Computed values

r2SCAN predicts that an added helium atom in amorphous Ti35Si22N43 (in one cell, at the highest saddle of the easiest endless path, with nearby atoms N 1.99, Ti 1.99, N 2.03, Ti 2.30, Ti 2.43 Å away) (remark: a learned potential made the glass) has an ω_im of He in the fixed host, lowest of three modes of 231 1/cm, a vibrational wavenumber of He in the frozen host (intermediate of three modes) of 447 1/cm and a vibrational frequency ν_max of He (highest of 3 modes, fixed host) of 887 1/cm.